{"formula": "WFe4Rh", "sg": "F-43m", "xc": "r2SCAN", "mean Bader charge (W) [e]": 0.57, "mean Bader charge (Fe) [e]": 0.01, "mean Bader charge (Rh) [e]": -0.62}
{"formula": "MgMo6Te6", "sg": "C2/m", "xc": "r2SCAN+rVV10", "remark": "metallic, and in good metals electrons carry most of the heat", "bulk over shear modulus": 1.88, "longitudinal sound speed [km/s]": 3.05, "transverse sound speed [km/s]": 1.70, "mean sound speed [km/s]": 1.90, "Debye temperature [K]": 192, "minimum lattice thermal conductivity [W/(m K)]": 0.42}
{"formula": "LiGaI3", "sg": "P21/m", "xc": "r2SCAN+rVV10", "nearest neighbours (Ga–Ga) [Å]": 2.43, "nearest neighbours (Ga–I) [Å]": 2.61, "nearest neighbours (Li–I) [Å]": 2.92}
{"formula": "MnIr4Ga3", "sg": "I4/mmm", "xc": "r2SCAN", "states at Fermi level with spin-orbit coupling [per eV per atom]": 0.19}
{"formula": "LaBiGeO5", "sg": "Pbca", "xc": "r2SCAN shifted to the HSE06 gap", "refractive index at long wavelengths": 2.00, "electronic permittivity": 3.98, "refractive index at 589 nm": 2.04, "birefringence at long wavelengths": 0.016, "birefringence at 589 nm": 0.016, "Abbe number": 31}
{"formula": "CsUF6", "sg": "R-3", "xc": "HSE06", "sizes of the largest moments within atomic spheres (U) [μB]": 0.86}
{"formula": "Zr3Rh4", "sg": "R-3", "xc": "r2SCAN", "mean interband ε2 from 800 to 2500 nm": 42}
{"formula": "Zr10Bi7", "sg": "P-31m", "xc": "r2SCAN", "volume [Å³ per atom]": 23.8}
{"formula": "Bi2(SeO3)3", "sg": "P2_1/c", "xc": "r2SCAN shifted to the HSE06 gap + SOC", "refractive index at long wavelengths": 2.08, "electronic permittivity": 4.34, "refractive index at 589 nm": 2.15, "birefringence at long wavelengths": 0.027, "birefringence at 589 nm": 0.031, "Abbe number": 22}
{"formula": "Ti3Pd4", "sg": "R-3", "xc": "r2SCAN", "resistivity times mean free path along worst axis [×10⁻¹⁶ Ω m²]": 23.0}
{"formula": "NiSb2Se4", "sg": "C2/m", "xc": "r2SCAN+rVV10", "mean electron effective mass [electron masses]": 0.90}
{"formula": "Ni5Ru", "sg": "Cmmm", "xc": "r2SCAN", "mean interband ε2 from 800 to 2500 nm": 59}
{"formula": "SrGaSiH", "sg": "P3m1", "xc": "r2SCAN", "electron mass (in the ab plane) [m_e]": 0.22, "electron mass (along c) [m_e]": 0.74}
{"formula": "KLiZrS3", "sg": "P2_1/m", "xc": "r2SCAN shifted to the HSE06 gap", "calculated onset above band gap [eV]": 0.19, "onset of direct absorption at 10 per μm [eV]": 2.85, "direct absorption at 589 nm [per μm]": 0.00, "efficiency of an ideal solar cell 0.5 μm thick by direct absorption [%]": 10.5}
{"formula": "Y4GeSe2", "sg": "Cmcm", "xc": "r2SCAN+rVV10", "nearest neighbours (Y–Se) [Å]": 2.77, "nearest neighbours (Y–Ge) [Å]": 2.86}
{"formula": "alpha-KMo2O2(PO4)(P2O7)", "xc": "r2SCAN+U", "bulk modulus [GPa]": 37}
{"formula": "Tl3Ho2BiTe6", "sg": "C2/m", "xc": "r2SCAN+rVV10", "remark": "4f levels left out", "energy above hull [meV/atom]": 6, "density [g/cm³]": 7.77, "formation energy with spin-orbit coupling [eV/atom]": -0.876}
{"formula": "Sr3Co2NbO9", "sg": "C2", "xc": "HSE06", "calculated least direct gap [eV]": 1.23}
{"formula": "AuInTe2", "sg": "I-42m", "xc": "r2SCAN+rVV10", "hole mass (in the ab plane) [m_e]": 0.36, "hole mass (along c) [m_e]": 1.0}
{"formula": "Y(OH)3", "sg": "R-3", "xc": "r2SCAN", "distance to the next valence band [eV]": 0.00}
{"formula": "CaZnSn", "sg": "P6_3mc", "xc": "r2SCAN", "nearest neighbours (Zn–Sn) [Å]": 2.77, "nearest neighbours (Ca–Zn) [Å]": 3.04}
{"formula": "Ca2Pd4AuSn3", "sg": "P-4m2", "xc": "r2SCAN", "colour CIELAB (L*)": 82, "colour CIELAB (a*)": 5, "colour CIELAB (b*)": 13, "colour CIELAB (C*)": 14}
{"formula": "SrAc2S4", "sg": "I-42d", "xc": "r2SCAN+rVV10", "calculated band gap [eV]": 2.86}
{"formula": "Pd3Cu2Au2", "sg": "C2/m", "xc": "r2SCAN", "electrons per atom (filled shells, Pd 4d)": 9.4, "band centre from the Fermi level (filled shells, Pd 4d) [eV]": -2.28, "electrons per atom (filled shells, Cu 3d)": 9.8, "band centre from the Fermi level (filled shells, Cu 3d) [eV]": -2.14, "electrons per atom (filled shells, Au 5d)": 9.7, "band centre from the Fermi level (filled shells, Au 5d) [eV]": -4.36}